formula; space group; functional; volume [Å³/atom]
Ga5In4Zn; C2; r²SCAN; 21.2